First-principles data

r²SCAN gives a Zn atom (bonded to 4 O; 3.71 Å from the defect) at an O vacancy holding two H (charge +2; as one H on metal and a hydroxyl; the missing O was bonded to 1 In, 1 Ga and 1 Zn; nearest metals In at 2.0 Å, Ga at 2.0 Å, Zn at 2.5 Å, Zn at 2.9 Å and Ga at 2.9 Å) in a-InGaZnO<sub>4</sub> obtained at a quenching rate of 3 K ps⁻¹ (remark: not checked against measurements; a learned potential made the glass; without the cell's charged background, about 0.2 eV higher per unit of positive charge; with the core hole its sign may differ) an initial-state Zn 1s core-level binding energy shift relative to the Zn average in the defect-free film of 0.14 eV and an initial-state Zn 1s core-level shift (CLS) from the same atom's binding energy in the pristine structure of -0.01 eV.